With SevenNet-0 (machine-learned potential), we obtain for Cs5KP2 [P-6m2] a bulk modulus B_0 of 13 GPa.